At the transition-state theory on r2SCAN+rVV10 level, the reaction CH3* + H* → CH4(g) (recombinative desorption) at two bonded surface atoms (Ge-CH3 and Ge-H) on Si(110) with H termination away from the reaction site (1.25 nm² supercell) (remark: this method missed its lab check on barriers) shows a log10(k/s⁻¹) from the start of the reaction path at 400 °C of -5.3, a log10(k/s⁻¹) from the start of the reaction path at 600 °C of -0.9, a log10(k/s⁻¹) from the start of the reaction path at 800 °C of 1.8 and a log10(k/s⁻¹) from the start of the reaction path at 1000 °C of 3.7.
According to transition-state theory on rev-vdW-DF2//r2SCAN+rVV10, the reaction N-H* + Hf(NEtMe)4 → N-Hf(NEtMe)3* + HNEtMe (first ligand exchange) on β-Si$_{3}$N$_{4}$ (0001) surface with NH$_{2}$ and NH densities of 6.0 and 6.0 nm⁻², respectively (1.50 nm² supercell) (remark: r2SCAN+rVV10 missed its lab check on barriers) has a log10 of the rate constant in s⁻¹ from the adsorbed state at 100 °C of 0.1, a log10 of the rate constant in s⁻¹ from the adsorbed state at 200 °C of 2.7, a log10 of the rate constant in s⁻¹ from the adsorbed state at 300 °C of 4.3 and a log10 of the rate constant in s⁻¹ from the adsorbed state at 400 °C of 5.5.
According to transition-state theory on HSE06-D3(BJ)//r2SCAN+rVV10, the reaction MoO2Cl* → MoO2* + Cl* (further dissociation; following MoO2Cl2 → MoO2Cl* + Cl*; the grafted Mo is bonded to two O of the surface) on bare anatase TiO2(101) (1.16 nm² cell) (remark: not checked against measurements) has a log10 of the rate constant in s⁻¹ at 100 °C of -2.7, a log10 of the rate constant in s⁻¹ at 200 °C of 0.4, a log10 of the rate constant in s⁻¹ at 300 °C of 2.5 and a log10 of the rate constant in s⁻¹ at 400 °C of 3.9.
According to transition-state theory on HSE06-D3(BJ)//r2SCAN+rVV10 with a ωB97M-V cluster correction, the etch step (*O)3Si(OH) + HF(g) + HF(g) → (*O)3SiF + HF(g) + H2O(g) (HF replacing OH, with a second HF as the proton's relay) on amorphous SiO2 with 1.4 free OH per nm² (at the Si that starts bonded to O at 1.62, O at 1.63, O at 1.65 and O at 1.66 Å, whose 1.62 Å bond breaks, 1.45 nm² cell) (remark: r2SCAN+rVV10 missed its lab check on barriers; a higher saddle may lie on the way; one patch of a glass that a learned potential made; one site of one small amorphous model; the surface is metastable, as it has a lower form) has a log10 of the rate constant in s⁻¹ for reaction from the adsorbed state at 25 °C of -4.5, a log10 of the rate constant in s⁻¹ for reaction from the adsorbed state at 250 °C of 3.4 and a log10 of the rate constant in s⁻¹ for reaction from the adsorbed state at 600 °C of 7.7.
At the transition-state theory on rev-vdW-DF2//r2SCAN+rVV10 level, the reaction Si2H6(g) → Si2H5* + H* (dissociative adsorption) at the two atoms of one dimer (bare Si and bare Si) on (2×1) structure of the clean Si$_{0.75}$Ge$_{0.25}$(001) surface (2.41 nm² supercell) (remark: r2SCAN+rVV10 missed its lab check on barriers; one random arrangement of the alloy) shows a log10 of the rate constant in s⁻¹ from the adsorbed state at 800 °C of 10.4 and a log10 of the rate constant in s⁻¹ from the adsorbed state at 1000 °C of 10.6.
At the transition-state theory on ωB97M-V//r2SCAN+rVV10 level, the reaction O-H* + BCl3 → O-BCl2* + HCl (first ligand exchange) on hydroxylated monoclinic ZrO2(-111), with 4.5 bridging OH per nm² (1.33 nm² cell) (remark: r2SCAN+rVV10 missed its lab check on barriers) shows a log10 of the rate constant in s⁻¹ from the adsorbed state at 100 °C of -3.2, a log10 of the rate constant in s⁻¹ from the adsorbed state at 200 °C of 0.2, a log10 of the rate constant in s⁻¹ from the adsorbed state at 300 °C of 2.3 and a log10 of the rate constant in s⁻¹ from the adsorbed state at 400 °C of 3.8.
At the transition-state theory on rev-vdW-DF2//r2SCAN+rVV10 level, the reaction C3H8(g) → CH(CH3)2* + H* (dissociative adsorption; CH(CH3)2 goes to the Si atom and H to the C atom) at two bonded surface atoms (bare Si and bare C) on otherwise H-passivated 4H-SiC(11$\bar{2}$0) (1.07 nm² supercell) (remark: r2SCAN+rVV10 missed its lab check on barriers; a lower path may exist) shows a log10 of the rate constant in s⁻¹ from the adsorbed state at 1100 °C of 8.5.
According to transition-state theory on rev-vdW-DF2//r2SCAN+rVV10, the reaction H2Se(g) → SeH* + H* (dissociative adsorption) at the two atoms of one dimer (bare Ge and bare Ge) on Ge(001)-(2×1) with all other surface sites capped by H (2.56 nm² supercell) (remark: r2SCAN+rVV10 missed its lab check on barriers) has a log10 of the rate constant in s⁻¹ from the adsorbed state at 300 °C of 11.1, a log10 of the rate constant in s⁻¹ from the adsorbed state at 400 °C of 11.2 and a log10 of the rate constant in s⁻¹ from the adsorbed state at 500 °C of 11.2.
According to transition-state theory on r2SCAN+rVV10, the reaction N-H* + HfCl4 → N-HfCl3* + HCl (first ligand exchange) on TiN(111), with a full layer of NH in the places of the next N (0.93 nm² supercell) (remark: this method missed its lab check on barriers) has a log10 of the rate constant in s⁻¹ from the adsorbed state at 100 °C of 9.3, a log10 of the rate constant in s⁻¹ from the adsorbed state at 200 °C of 10.1, a log10 of the rate constant in s⁻¹ from the adsorbed state at 300 °C of 10.6 and a log10 of the rate constant in s⁻¹ from the adsorbed state at 400 °C of 11.0.
At the transition-state theory on ωB97M-V//r2SCAN+rVV10 level, the reaction N2H4(g) → N2H3* + H* (dissociative adsorption; N2H3 goes to the Ga atom and H to the N atom) at two bonded surface atoms (bare Ga and bare N) on bare GaN(10$\bar{1}$0) surface (1.32 nm² supercell) (remark: r2SCAN+rVV10 missed its lab check on barriers) shows a log10 of the rate constant in s⁻¹ from the adsorbed state at 700 °C of 9.9, a log10 of the rate constant in s⁻¹ from the adsorbed state at 900 °C of 10.5 and a log10 of the rate constant in s⁻¹ from the adsorbed state at 1100 °C of 10.9.
According to transition-state theory on HSE06-D3(BJ)//r2SCAN+rVV10, the reaction F* + H* → HF(g) (recombinative desorption) at the two atoms of one dimer (Si-F and Si-H) on otherwise H-covered Si(001)-2×1 (2.36 nm² cell) (remark: r2SCAN+rVV10 missed its lab check on barriers; the products lie above the transition state; the saddle may be that of another motion) has a log₁₀(k/s⁻¹) for barrier crossing at 400 °C of -6.9, a log₁₀(k/s⁻¹) for barrier crossing at 600 °C of -2.1, a log₁₀(k/s⁻¹) for barrier crossing at 800 °C of 1.0 and a log₁₀(k/s⁻¹) for barrier crossing at 1000 °C of 3.1.
According to transition-state theory on HSE06-D3(BJ)//r2SCAN+rVV10, the reaction O-H* + AlMe3 → O-AlMe2* + CH4 (first ligand exchange) on amorphous Ta2O5 with 4.7 OH per nm² (1.27 nm² cell) (remark: r2SCAN+rVV10 missed its lab check on barriers; one patch of a glass that a learned potential made) has a log10 of the rate constant in s⁻¹ from the adsorbed state at 100 °C of 7.8, a log10 of the rate constant in s⁻¹ from the adsorbed state at 200 °C of 8.7, a log10 of the rate constant in s⁻¹ from the adsorbed state at 300 °C of 9.3 and a log10 of the rate constant in s⁻¹ from the adsorbed state at 400 °C of 9.8.
According to transition-state theory on RPBE//r2SCAN+rVV10, the reaction SiH2Cl* → SiH2* + Cl* (decomposition of an adsorbed fragment; the group's Cl moves to a surface Si atom that is three or more bonds from its site, and its Si atom bonds to a surface Si atom that is two bonds from its site) at the two atoms of one dimer (Si-SiH2Cl and Si-Cl) on otherwise clean Si(001)-2×1 with one P atom substituted at the nearest equivalent top-layer site that is not bonded to the site (2.36 nm² supercell) (remark: r2SCAN+rVV10 missed its lab check on barriers; a state with two lone dangling bonds may have a lower, spin-polarized form) has a log10(k/s⁻¹) from the start of the reaction path at 400 °C of 6.7, a log10(k/s⁻¹) from the start of the reaction path at 600 °C of 7.9, a log10(k/s⁻¹) from the start of the reaction path at 800 °C of 8.6 and a log10(k/s⁻¹) from the start of the reaction path at 1000 °C of 9.2.
According to transition-state theory on r2SCAN+rVV10, the reaction O-H* + MgCp2 → O-Mg(C5H5)* + CpH (first ligand exchange) on hydroxylated MgO(111) with a bridging OH surface density of 13.1 per nm² (0.91 nm² supercell) (remark: this method missed its lab check on barriers; a higher saddle may lie on the way; crowded by its periodic images) has a log10 of the rate constant in s⁻¹ from the adsorbed state at 100 °C of 2.0, a log10 of the rate constant in s⁻¹ from the adsorbed state at 200 °C of 4.3, a log10 of the rate constant in s⁻¹ from the adsorbed state at 300 °C of 5.8 and a log10 of the rate constant in s⁻¹ from the adsorbed state at 400 °C of 6.9.
According to transition-state theory on HSE06-D3(BJ)//r2SCAN+rVV10, the reaction H* + H* → H2(g) (recombinative desorption) at neighbouring atoms of two dimers in one row (Ge-H and Ge-H) on H-covered Ge(001)-2×1, with one C atom as the first atom's partner in its dimer (2.56 nm² supercell) (remark: r2SCAN+rVV10 missed its lab check on barriers) has a log10 of the rate constant in s⁻¹ at 300 °C of -1.9, a log10 of the rate constant in s⁻¹ at 400 °C of 0.4 and a log10 of the rate constant in s⁻¹ at 500 °C of 2.0.
According to transition-state theory on RPBE//r2SCAN+rVV10, the etch step *Cu + *F → CuF(g) (the Cu is an adatom, and takes F from the terrace) on Cu(100) with 1.0 F per nm² on its terrace (1.01 nm² cell) (remark: not checked against measurements; a higher saddle may lie on the way; the products lie above the transition state) has a log10 of the rate constant for crossing the barrier (in s⁻¹) at 25 °C of 9.2, a log10 of the rate constant for crossing the barrier (in s⁻¹) at 250 °C of 10.7 and a log10 of the rate constant for crossing the barrier (in s⁻¹) at 600 °C of 11.5.